Computed values

crystal, symmetry, case, method, specific surface energy [J/m^2]
MnWO4, P2/c, "(001) surface, 7.5 Å film", SevenNet-0 (machine-learned potential), 0.9